homogeneous gas reaction in which Hf(CH3O)4 and BH3 swap ligands to yield HfH(CH3O)3 and BH2OCH3 | collision-limit rate theory on ωB97M-V//ωB97X-D3(BJ) (remark: not checked against measurements; no saddle was found, and the real rate may be far lower; the pair may be trapped as a complex) | upper bound on log10(reaction probability per collision) at 100 °C (high-pressure limit) -0.1
homogeneous gas reaction in which YCl3 and BH3 swap ligands to yield YHCl2 and BH2Cl | collision-limit rate theory on ωB97M-V//ωB97X-D3(BJ) (remark: not checked against measurements; no saddle was found, and the real rate may be far lower; the pair may be trapped as a complex) | upper bound on log10(reaction probability per collision) at 100 °C (high-pressure limit) -16.9 | upper bound on log10(reaction probability per collision) at 200 °C (high-pressure limit) -13.0 | upper bound on log10(reaction probability per collision) at 300 °C (high-pressure limit) -10.4 | upper bound on log10(reaction probability per collision) at 400 °C (high-pressure limit) -8.7
gas-phase reaction CuCl + HCOOH → Cu(HCOO) + HCl | collision-limit rate theory on ωB97M-V//ωB97X-D3(BJ) (remark: this method missed its lab check on rates; no saddle was found, and the real rate may be far lower; the pair may be trapped as a complex) | upper bound on log10(reaction probability per collision) at 100 °C (high-pressure limit) -6.4 | upper bound on log10(reaction probability per collision) at 200 °C (high-pressure limit) -5.2 | upper bound on log10(reaction probability per collision) at 300 °C (high-pressure limit) -4.3 | upper bound on log10(reaction probability per collision) at 400 °C (high-pressure limit) -3.7
gas-phase protolysis Ni(acac)2 + CH3OH → Ni(CH3O)(acac) + Hacac, Hacac: acetylacetone (enol), acac: acetylacetonate | collision-limit rate theory on ωB97M-V//ωB97X-D3(BJ) (remark: this method missed its lab check on rates; no saddle was found, and the real rate may be far lower; a ground state's spin is unsure) | upper bound on log10(reaction probability per collision) at 100 °C (high-pressure limit) -13.5 | upper bound on log10(reaction probability per collision) at 200 °C (high-pressure limit) -10.4 | upper bound on log10(reaction probability per collision) at 300 °C (high-pressure limit) -8.3 | upper bound on log10(reaction probability per collision) at 400 °C (high-pressure limit) -6.9
gas-phase abstraction reaction of Br atoms with SiH4 to give SiH3 and HBr | collision-limit rate theory on ωB97M-V//ωB97X-D3(BJ) (remark: no saddle was found, and the real rate may be far lower) | upper bound on log10(reaction probability per collision) at 100 °C (high-pressure limit) -2.2 | upper bound on log10(reaction probability per collision) at 200 °C (high-pressure limit) -1.3 | upper bound on log10(reaction probability per collision) at 300 °C (high-pressure limit) -0.8 | upper bound on log10(reaction probability per collision) at 400 °C (high-pressure limit) -0.5
the gas-phase ligand exchange InCp + AlH3 → InH + AlH2Cp | collision-limit rate theory on ωB97M-V//ωB97X-D3(BJ) (remark: not checked against measurements; no saddle was found, and the real rate may be far lower; one step's saddle wasn't found in DFT) | upper bound on log10(reaction probability per collision) at 100 °C (high-pressure limit) -10.1 | upper bound on log10(reaction probability per collision) at 200 °C (high-pressure limit) -7.8 | upper bound on log10(reaction probability per collision) at 300 °C (high-pressure limit) -6.4 | upper bound on log10(reaction probability per collision) at 400 °C (high-pressure limit) -5.4
reaction ScCl3(g) + SiHCl3(g) → Sc(SiCl3)Cl2(g) + HCl(g) | collision-limit rate theory on ωB97M-V//ωB97X-D3(BJ) (remark: not checked against measurements; no saddle was found, and the real rate may be far lower; a second search found a slower path, over a saddle) | upper bound on log10(reaction probability per collision) at 100 °C (high-pressure limit) -20.8 | upper bound on log10(reaction probability per collision) at 200 °C (high-pressure limit) -16.5 | upper bound on log10(reaction probability per collision) at 300 °C (high-pressure limit) -13.8 | upper bound on log10(reaction probability per collision) at 400 °C (high-pressure limit) -11.8
ligand-exchange channel of the gas-phase Al(CH3)2Cl + SiH3N(CH3)2 reaction leading to Al(N(CH3)2)(CH3)2 + SiH3Cl | collision-limit rate theory on ωB97M-V//ωB97X-D3(BJ) (remark: not checked against measurements; no saddle was found, and the real rate may be far lower) | upper bound on log10(reaction probability per collision) at 100 °C (high-pressure limit) -6.1 | upper bound on log10(reaction probability per collision) at 200 °C (high-pressure limit) -5.1 | upper bound on log10(reaction probability per collision) at 300 °C (high-pressure limit) -4.4 | upper bound on log10(reaction probability per collision) at 400 °C (high-pressure limit) -4.0